formula; system; theory; remark; molecular ΔE_ads (negative for binding) [eV]
amorphous HfO₂ with 6.7 OH/nm²; "(cyclopentadienyl)tris(dimethylamido)hafnium adsorbed on a full inhibitor layer of hexanethiol (bound by HexSH + OH* → C6H13S* + H2O; 4.2 per nm²), less one molecule per cell,, 1.19 nm² cell"; r2SCAN+rVV10; "not checked against measurements; one patch of a glass that a learned potential made; the reference layer relaxed to a lower form"; -0.90
bare Cu(111) slab; "methoxo(methyl)bis(methylcyclopentadienyl)hafnium adsorbed on a full inhibitor layer of pyridine (bound by pyridine → C5H4N* + ½ H2; 4.7 per nm²), less one molecule per cell,, 1.48 nm² cell"; r2SCAN+rVV10; not checked against measurements; -1.01
bare Ru(0001) slab; "tricarbonyl(trimethylenemethane)ruthenium adsorbed on a full inhibitor layer of methanethiol (bound by MeSH → CH3S* + ½ H2; 6.3 per nm²), 1.57 nm² cell"; r2SCAN+rVV10; not checked against measurements; -0.56
amorphous SiO₂ with 4.1 OH/nm²; "tris(dimethylamino)silane adsorbed on a full inhibitor layer of (dimethylamino)trimethylsilane (bound by SiMe3(NMe2) + H* → SiC3H9* + C2H7N; 2.8 per nm²), 1.45 nm² cell"; ωB97M-V//r2SCAN+rVV10; "not checked against measurements; one patch of a glass that a learned potential made; the slab has a lower form"; -0.73
amorphous Si3N4 with 4.3 NH2 and 4.3 NH per nm²; "methoxo(methyl)bis(methylcyclopentadienyl)hafnium adsorbed on a full inhibitor layer of acetic acid (bound by AcOH + NH2* → C2H3O2* + NH3; 4.3 per nm²), less one molecule per cell,, 1.16 nm² cell"; optB88-vdW//r2SCAN+rVV10; "not checked against measurements; one patch of a glass that a learned potential made; the slab has a lower form"; -1.34
bare W(110); "(tert-butylimido)tris(dimethylamido)tantalum adsorbed on a full inhibitor layer of (dimethylamino)trimethylsilane (bound by SiMe3(NMe2) → SiC5H14N* + ½ H2; 2.0 per nm²), 1.48 nm² cell"; rev-vdW-DF2//r2SCAN+rVV10; not checked against measurements; -0.63
amorphous Al2O3 with 7.2 OH per nm²; chlorotrimethylsilane adsorbed, 1.11 nm² cell; HSE06-D3(BJ)//r2SCAN+rVV10; "not checked against measurements; one patch of a glass that a learned potential made; the slab has a lower form"; -0.85
bare Mo(110) slab; "MoOCl4 adsorbed on a full inhibitor layer of pyridine (bound by pyridine → C5H4N* + ½ H2; 4.6 per nm²), 1.54 nm² cell"; optB88-vdW//r2SCAN+rVV10; "not checked against measurements; the adsorbed precursor is ionized, so this holds only at about one per cell"; -2.68